Simulation summary

formula	method	total energy change from the initial state [eV]
SiC: 4H-SiC with 3 Si added and 2 C removed, structure f406a5	PBEsol	-1.18